Computed values

Crystal; Space group; System; Functional; Remark; Result
gas-phase dissociative ionization e⁻ + Zr(NEtMe)4 → Zr(NEtMe)3 + NEtMe⁺ (rearranged) + 2 e⁻; -; -; PBE0-D3(BJ)//ωB97X-D3(BJ); not checked against measurements; 0 K thermochemical threshold energy 8.94 eV
clean monoclinic ZrO2(-111) surface; -; "surface Zr atom (bonded to 6 O and H, and to N of the adsorbate; 1.3 Å below the adsorbate-free surface's top heavy atom) beside the adsorbed product of the step SiMe3(NMe2) → SiMe3* + NMe2*, θ = 0.75 nm⁻²"; HSE06 ΔSCF on r²SCAN+rVV10 geometries; "its lab check passed, but had no case like this; its calibration, in a metal, may not carry over; the product may have lower forms; less sure for a transition metal in a compound"; BE(Zr 3d5/2) relative to E_vac of the surface prior to adsorption (single-line experimental calibration) 186.59 eV
amorphous Si4O5N2; -; one H2 molecule, at one cell's bottleneck, in a ring of 6 Si, 1 N and 5 O atoms, centred 2.11 Å from the nearest atom of the undisturbed glass, closest contact H to O 2.17 Å; transition-state theory on r²SCAN+rVV10; "not checked against measurements; a learned potential made the glass; uncertain by an order of magnitude or more; a real film may be far more permeable"; "cell-specific log10 permeability (mol/(m s Pa), dilute gas, T = 25 °C) -24.5; cell-specific log10 permeability (mol/(m s Pa), dilute gas, T = 200 °C) -20.2; cell-specific log10 permeability (mol/(m s Pa), dilute gas, T = 400 °C) -18.0; cell-specific log10 permeability (mol/(m s Pa), dilute gas, T = 900 °C) -15.7"
beta-Si3N4; P63/m; Ge on N's site, charge +2, spin 1/2, on the N site with 3 Si at a mean 1.73 Å, about C1 symmetry, nucleus: N with 3 Si at 1.71 to 1.74 Å, 2.95 Å from the atom with the most spin; r²SCAN on HSE06 geometries; this charge is never the stable one; "¹⁴N quadrupole coupling constant e²qQ/h -1.65 MHz; Voronoi atomic spin population ρ 0.081 electrons"
gas-phase ion-pair formation e⁻ + GeMe3(StBu) → GeMe3⁺ + StBu⁻ + e⁻; -; -; B2GP-PLYP-D3(BJ)//ωB97X-D3(BJ); not checked against measurements; 0 K thermochemical threshold energy 7.70 eV
amorphous indium gallium zinc oxide with an atomic ratio of In:Ga:Zn = 10:1:1; -; "11 O atoms (those within 4 Å of the defect) at an O vacancy (charge +2; the missing O was bonded to 3 In and 1 Zn; nearest metals In at 2.5 Å, In at 2.5 Å, In at 2.6 Å, Zn at 2.7 Å and In at 3.3 Å)"; r²SCAN; "not checked against measurements; a learned potential made the glass; without the cell's charged background, about 0.2 eV higher per unit of positive charge"; initial-state contribution to the mean oxygen 1s binding-energy shift from the same atoms in the absence of the defect 0.11 eV
TiO2 in the anatase structure with Ti-site substitution of 1 Zr per 8 f.u.; -; (101) film at +2% biaxial strain, space group P1, the ideal anatase cell's axes; LDA; "not checked against measurements; includes local shifts around the defects"; "mean polar off-centring of titanium along the a axis 0.006 Å; b component of the average Ti polar displacement 0.007 Å; mean Ti polar displacement along the c axis 0.002 Å"
Mo(110) with one threefold-site O atom per two top-layer Mo atoms (2×1 periodicity); -; "surface Mo atom (bonded to O and 10 Mo, and to S of the adsorbate; 1.1 Å below the adsorbate-free surface's top heavy atom) beside reacted H2S (split into SH (on Mo) and H (on Mo)), θ = 0.89 nm⁻²"; r²SCAN ΔSCF on r²SCAN+rVV10 geometries; other products may be lower; "Fermi-referenced Mo 3d5/2 XPS binding energy calibrated to a single measured peak 228.13 eV; Mo 3d5/2 chemical shift referenced to the substrate's own Mo 3d5/2 line 0.24 eV; initial-state part of BE(Mo 3d5/2) − BE(substrate Mo 3d5/2) 0.35 eV; Mo 3d5/2 core-level shift from the substrate line (final-state part only) -0.11 eV"
wurtzite AlN with In on 16.7% of the cation sites; -; (0001) film at +3% biaxial strain, one quasi-random Al40In8N48 cell; r²SCAN; the same calculation in r2SCAN+rVV10 missed its lab check; "high-frequency relative permittivity ε∞ perpendicular to c 4.69; electronic contribution-only relative permittivity ε∞,33, 3 ∥ c 4.82"
O vacancy with added H near the amorphous SiO2/amorphous InGaZnO4 interface (model 2); -; z = 6.6 Å into amorphous InGaZnO4, with z = 0 at interface 1; HSE06; "one site in one model; a nearby site is lower; a lower state of another sort isn't counted; a lower structure may be missing; the passivant doesn't stay bonded at the defect; includes a wider rearrangement of the stack; its depth differs with its charge; not checked against measurements"; DFT reaction energy of passivation against H2 molecules, EF at mid-gap in amorphous InGaZnO4 (negative values exothermic) -3.51 eV
wurtzite AlN with 33.3% Gd on the cation sublattice; -; (0001) film, -1% biaxial strain, one Al32Gd16N48 SQS; r²SCAN+rVV10; -; "volume/cation 25.18 Å3; axial ratio c/a 1.595; average internal parameter u 0.3849; average in-plane normal stress, (σ1 + σ2)/2, tension positive -2.6 GPa"
the gas-phase dissociative electron attachment e⁻ + SnH2(OMe)2 → SnH2(OMe)⁻ + OCH3; -; -; CCSD(T)//ωB97X-D3(BJ); not checked against measurements; 0 K thermochemical threshold energy 1.25 eV
amorphous In2O3 (a-In2O3); -; "O atom (bonded to 3 In; to 4 In without the defect; 2.42 Å from the defect) at an O vacancy holding two H (charge 0; as two H on metals; the missing O was bonded to 4 In; nearest metals In at 1.8 Å, In at 2.4 Å, In at 2.5 Å, In at 3.1 Å and In at 3.7 Å)"; HSE06 on r²SCAN geometries; "such values missed their lab check; a learned potential made the glass"; ¹⁷O QCC (C_Q) 5.84 MHz
amorphous InGaZnO4; -; "Ga atom (neighbours O at 1.89, 1.94, 1.97 and 1.99 Å; H at 1.64 Å; nearest metal In at 2.97 Å; 1.64 Å from the defect) at an O vacancy holding one H (charge 0; as H on metal; the missing O was bonded to 2 In, 1 Ga and 1 Zn; nearest metals Ga at 2.1 Å, In at 2.2 Å, Zn at 2.3 Å, In at 2.3 Å and Zn at 3.3 Å)"; r²SCAN; "not checked against measurements; a learned potential made the glass; the structure isn't a minimum in HSE06; it may ionize in a larger cell; this method's Ga and In couplings were 30 to 70% too small in two measured radicals; the isotropic part lacks core polarization; this form is never the stable one in HSE06"; "a_iso for ⁶⁹Ga 175 MHz; smallest-magnitude principal component of the ⁶⁹Ga HFC tensor 166 MHz; ⁶⁹Ga HFC tensor principal value of intermediate magnitude 167 MHz; ⁶⁹Ga hyperfine coupling Azz (largest-magnitude principal value) 193 MHz"
gaseous CuF(OH)⁻; -; singlet, anion of: fluoro(hydroxo)copper; ωB97X-D3(BJ); -; "harmonic frequency 1 of 6 (lowest to highest) 172 cm⁻¹; harmonic frequency 2 of 6 (lowest to highest) 176 cm⁻¹; harmonic frequency 3 of 6 (lowest to highest) 472 cm⁻¹; harmonic frequency 4 of 6 (lowest to highest) 586 cm⁻¹; harmonic frequency 5 of 6 (lowest to highest) 696 cm⁻¹; harmonic frequency 6 of 6 (lowest to highest) 3867 cm⁻¹"
amorphous indium gallium zinc oxide with an atomic ratio of In:Ga:Zn = 3:2:1; -; "In atom (with a share of the trapped electrons; neighbours O at 2.08, 2.20 and 2.32 Å; nearest metal In at 3.14 Å; 1.65 Å from the defect) at an O vacancy (charge 0; the missing O was bonded to 2 In and 1 Ga; nearest metals In at 1.7 Å, In at 1.8 Å, Ga at 2.4 Å, In at 3.0 Å and Ga at 3.4 Å)"; HSE06 ΔSCF on r²SCAN geometries; "not checked against measurements; a learned potential made the glass"; In 3d core-level binding energy shift relative to the In average in the defect-free film -0.73 eV
amorphous HfO2 with 6.7 OH per nm²; -; "reaction O-H* + Hf(NEtMe)4 → O-Hf(NEtMe)3* + HNEtMe (Hf(NEtMe)4 = tetrakis(ethylmethylamido)hafnium) at a full inhibitor layer of butylphosphonic acid (bound by BuPO3H2 + OH* → PC4H10O3* + H2O; 3.3 per nm²), less one molecule per cell,, 1.19 nm² cell, gas at 10 Pa"; transition-state theory on r²SCAN+rVV10; "not checked against measurements; one patch of a glass that a learned potential made; with estimated vibrations"; "log10 of the forward prefactor in s⁻¹ at 250 °C, with the adsorbed state as the initial state 9.3; log10 of the surface reaction rate constant relative to the adsorbed state, k in s⁻¹, T = 250 °C 4.2"
otherwise H-covered Si(001)-(2×1) with SB steps (nonrebonded); -; reaction GeH4(g) → GeH3* + H* (dissociative adsorption) at two neighbouring atoms of a step's edge (bare Si and bare Si), 4.73 nm² surface cell; transition-state theory on RPBE//r²SCAN+rVV10; "r2SCAN+rVV10 missed its lab check on barriers; a spin crossing wasn't calculated"; "log rate (base 10, s⁻¹ per free site) with the gas at 1 Torr as the initial state, at 400 °C -0.3; log rate (base 10, s⁻¹ per free site) with the gas at 1 Torr as the initial state, at 600 °C 0.4; log rate (base 10, s⁻¹ per free site) with the gas at 1 Torr as the initial state, at 800 °C 0.9; log rate (base 10, s⁻¹ per free site) with the gas at 1 Torr as the initial state, at 1000 °C 1.3"
the aqueous conversion of [Si(C7H4O3)(OH)3]⁻ (trigonal bipyramidal, singlet, ligand bound by 1 carboxyl O and 1 phenolic O) to [SiO(C7H4O3)(OH)]⁻ (tetrahedral, singlet, ligand bound by 1 carboxyl O and 1 phenolic O); -; "balanced by liquid water; ligand, in any protonation state: salicylate"; r²SCAN-D4/SMD//B3LYP-D4 with no outer waters; not checked against measurements; standard-state Gibbs free energy change (25 °C) 25.8 kJ mol⁻¹
Mo3Si; Pm-3n; migration of the O interstitial, in 1 bar H2O + 1 bar H2, dilute limit assumed, compound phases excluded; RPBE + harmonic transition-state theory on rescaled r²SCAN geometries and vibrations; not checked against measurements; "log₁₀[Φ/(atoms m⁻¹ s⁻¹)] at 100 °C -32.6; log₁₀[Φ/(atoms m⁻¹ s⁻¹)] at 400 °C -8.9; log₁₀[Φ/(atoms m⁻¹ s⁻¹)] at 800 °C 2.2"
the gas-phase reaction AlCl3(OH2) → AlCl3 + H2O; -; -; a collision-limit estimate on ωB97M(2)//PBE0-D3(BJ); not checked against measurements; "upper-limit estimate of log10(k∞ / s⁻¹) at T = 200 °C 4.6; upper-limit estimate of log10(k∞ / s⁻¹) at T = 300 °C 6.7; upper-limit estimate of log10(k∞ / s⁻¹) at T = 400 °C 8.1"
gas-phase electron-impact dissociative ionization SiCl(SH) + e⁻ → Cl⁺ + Si(SH) + 2e⁻; -; -; r²SCAN-D4//ωB97X-D3(BJ); not checked against measurements; 0 K thermochemical threshold energy 17.32 eV
copper–xenon neutral-atom pair in isolation; -; b = 0 trajectory on the lowest electronic state found, as a function of relative translational energy; scalar-relativistic Hartree-Fock; not checked against measurements; "minimum approach distance at an energy of 1000 eV 0.641 Å; minimum approach distance at an energy of 3000 eV 0.4583 Å"
C54 TiSi2(001) homojunction with 6.8 F at./nm² at the interface; -; bottom-to-top sequence, in-plane close-packed directions aligned, indexed with a < b < c; RPBE; "the same calculation in r2SCAN missed its lab check; an idealized interface; the parted faces rebuild; a lower structure may exist"; separation energy per unit area at the weakest plane 0.59 J m-2